Calculated properties

Compound; Symmetry; System; Functional; Result
TiMoReS₆; P3m1; 2 GPa; HISS; calculated E_gap 0.00 eV
yttrium platinum borocarbide; I4/mmm; uniaxial [001] strain of +1%; r2SCAN+SOC; "electronic density of states near the Fermi level (within about 0.2 eV) 0.345 states/eV per atom; strain energy Es 1.250 meV per atom; σ_uniaxial (tensile > 0) 3.150 GPa"
AsTe₂; C2/m; -; HSE06+D3; calculated E_gap 0.45 eV
FeRh₂Al₃; P4/mmm; -; optB86b-vdW; formation energy from the elements -0.85 eV atom⁻¹
CrPt₆In; P4/mmm; -; MACE-MPA-0 (machine-learned potential); "second-order elastic constant C44 85.20 GPa; isotropic Poisson ratio (VRH) 0.347; vL (polycrystal) 4.183 km/s; polycrystalline shear wave velocity 2.024 km/s; Debye temperature from elastic constants 269.7 K"
Ti₂PdNiGa₄; Amm2; -; DFT (r2SCAN); "calculated density 7.514 g/cc; mean NN distance 2.484 Å; lattice parameter a 6.189 Å; cell length b 4.038 Å; c-axis lattice parameter 9.546 Å; avg. NN distance at the Ni site (9 neighbors) 2.575 Å"
MoReS₄; P-6m2; -; rev-vdW-DF2; magnetic moment per atom 0.05 μ_B/atom
HfZrVS₆; R3; constrained to the HfZrVSe₆ lattice; HSE06+D3(BJ); maximum site-projected spin moment 1.543 Bohr magnetons
ScAu₃O₆; P-1; -; DFT (r2SCAN); incompressibility 117 GPa
Mo2Al3; I4/mmm; +2.4% biaxial strain in the (001) plane; HISS; atomic volume 15.6 Å3/atom
Al₇PAs₂Sb₄; R3m; -; DFT (PBEsol); atomic volume 26.1 Å3/atom
SbS₂; C2/m; -; evGW0@r2SCAN; calculated smallest valence-to-conduction band gap at the same k-point 2.045 eV